Computed values

1. HfPd4Zn5 (#123), (1 0 1)-oriented surface, 6.0 Å thick film: r²SCAN mean nearest-neighbour distance 2.553 angstrom, height difference between the highest and lowest nuclei in the film 5.485 angstrom, minimum nearest-neighbour distance 2.519 angstrom
2. germanium ditelluride (#15), (0 0 1)-oriented surface, 11.5 Å thick film: r²SCAN mean nearest-neighbour distance 2.605 angstrom, height difference between the highest and lowest nuclei in the film 9.576 angstrom, minimum nearest-neighbour distance 2.573 angstrom
3. CoNi2Sn4 (#12), (0 0 1)-oriented surface, 5.0 Å thick film: r²SCAN mean nearest-neighbour distance 2.534 angstrom, height difference between the highest and lowest nuclei in the film 2.779 angstrom, minimum nearest-neighbour distance 2.525 angstrom
4. Ag2CdSiSeTe3 (#8), (0 1 0)-oriented surface, 8.8 Å thick film: HSE mean nearest-neighbour distance 2.544 angstrom, height difference between the highest and lowest nuclei in the film 8.780 angstrom, minimum nearest-neighbour distance 2.377 angstrom
5. RuRh2Pt6 (#12), (0 0 1)-oriented surface, 7.8 Å thick film: r²SCAN mean nearest-neighbour distance 2.646 angstrom, height difference between the highest and lowest nuclei in the film 6.601 angstrom, minimum nearest-neighbour distance 2.610 angstrom
6. Zr5Te4 (#87), (1 0 1)-oriented surface, 10.8 Å thick film: r²SCAN mean nearest-neighbour distance 2.880 angstrom, height difference between the highest and lowest nuclei in the film 9.575 angstrom, minimum nearest-neighbour distance 2.768 angstrom
7. Ba2AuO4 (#139), (0 0 1)-oriented surface, 19.3 Å thick film: r²SCAN mean nearest-neighbour distance 2.235 angstrom, height difference between the highest and lowest nuclei in the film 17.10 angstrom, minimum nearest-neighbour distance 2.031 angstrom
8. Pb4SnSSe4 (#12), (1 1 0)-oriented surface, 8.1 Å thick film: HSE mean nearest-neighbour distance 2.763 angstrom, height difference between the highest and lowest nuclei in the film 7.176 angstrom, minimum nearest-neighbour distance 2.677 angstrom
9. Ti2Ga5 (P4/mbm), (100) surface, 4.5 Å film: r²SCAN mean nearest-neighbour distance 2.576 angstrom, height difference between the highest and lowest nuclei in the film 3.835 angstrom, minimum nearest-neighbour distance 2.500 angstrom
10. Lu2CAt2 (P-3m1), sheet, 3 layers: HSE06+D3 mean nearest-neighbour distance 2.774 angstrom, thickness d from the bottommost to the topmost atom 28.43 angstrom, average layer spacing d_avg 10.74 angstrom
11. V3CoNi2Si3 (P3m1), (11-20) surface, 3.7 Å film: r²SCAN (remark: doubtful) mean nearest-neighbour distance 2.293 angstrom, height difference between the highest and lowest nuclei in the film 2.234 angstrom, minimum nearest-neighbour distance 2.226 angstrom
12. In3Ga2Te5 (I4/mmm), (001) surface, 15.0 Å film: r²SCAN mean nearest-neighbour distance 3.020 angstrom, height difference between the highest and lowest nuclei in the film 12.59 angstrom, minimum nearest-neighbour distance 2.946 angstrom